PBEsol gives the point defect V_Y^{0} (14-fold site) in GaCo4Y4 in C2/m, #12 (27-atom simulation cell, with respect to the elemental phases) a formation enthalpy of 3.2 eV. r2SCAN predicts that the point defect Ta_Nb (site 3 of 4) in Al3RuNb8C4 in Imm2, #44 (12.5% Ta-doped) has a lattice parameter along the a axis of 3.115 angstrom, a length of lattice vector b of 27.60 angstrom, a lattice constant c of 5.357 angstrom, an average distance from the impurity site to the 3 nearest atoms of 2.180 angstrom and a change in average atomic volume of -0.243 %. PBEsol+DMFT predicts that the (10-10) surface of CaIr2RhAl4 in R-3m (3.6 Å film) has a long-time d-shell moment in the paramagnet (maximum over sites) of 0.063 μ_B, a max. d-shell μ_inst of 1.081 μ_B and a quasiparticle mass renormalization of 1.018. r2SCAN predicts that Al substituting for Fe (next to 8 Fe) in D03 Fe3Ga in Fm-3m (1 in 24) (remark: doubtful) has a ΔE_sub of 0.3 eV. PBEsol predicts that the point defect Po_i^{0} in nickel polonide (NiPo) in P6_3/mmc, #194 (supercell of 32 atoms) has an average DOS within approximately ±0.4 eV of the Fermi level of 0.644 states/eV per atom. r2SCAN gives the Ga2PdY(010) surface in Cmcm, #63 (5.0 Å slab) a WF of 3.4 eV. HSE06 predicts that the (100) surface of W3CrB4 in Imm2 (6.1 Å film) (remark: doubtful: it includes the strain energy of another functional's geometry) has a specific surface energy of 4.0 J m⁻². vdW-DF3-opt2 gives Ca4Te3Se in Pm-3m a theoretical maximum gap around the Fermi energy of 1.581 eV and a theoretical energy separation between the highest filled and lowest empty states of 1.581 eV.